Calculated properties

Crystal, System, Method, Remark, Result
the gas-phase dissociation As(OH)(OiPr)2 → As(OH)(OiPr) + OiPr, -, ωB97M-V//ωB97X-D3(BJ), not checked against measurements, BDE(0 K) 3.45 eV
Al2O3/4H-SiC(0001) stack, O atom (bonded to 3 Al at 1.79 to 1.80 Å; 2.0 Å from the defect's centre; 3.0 Å into the amorphous Al2O3 from the interface at the Si face (0001) of 4H-SiC) at interstitial H (charge -1; 2.9 Å into the amorphous Al2O3 from the interface at the Si face (0001) of 4H-SiC) in a stack, HSE06 ΔSCF, atoms' shifts narrowly missed their lab check; one small model of the interface; includes a wider rearrangement of the stack, ΔBE(O 1s) vs. the interior mean of defect-free amorphous Al2O3 -2.36 eV
gas-phase reaction SiH3Ph → SiH2 + C6H6, -, transition-state theory on PBE0-D3(BJ), not checked against measurements, "common logarithm of the unimolecular rate coefficient in the high-pressure limit (s⁻¹), 200 °C -16.1; common logarithm of the unimolecular rate coefficient in the high-pressure limit (s⁻¹), 300 °C -10.9; common logarithm of the unimolecular rate coefficient in the high-pressure limit (s⁻¹), 400 °C -7.3"
3-layer stack of α-In2Se3-type In2S3 (fourfold side down) in AbBcA BcCaB CaAbC stacking, "site order: bottom to top, uppercase = anion", r²SCAN+rVV10, "not checked against measurements; rough, as the gap is nearly or fully closed", mean electrostatic potential at the atomic positions in layer 2 referenced to that in layer 1 (bottom layer counted first) -979.0 mV; electron transfer into layer 2 from the underlying layer 1 -15.27 ×10¹² cm⁻²; mean electrostatic potential at the atomic positions in layer 3 referenced to that in layer 2 (bottom layer counted first) -968.6 mV; electron transfer into layer 3 from the underlying layer 2 -15.66 ×10¹² cm⁻²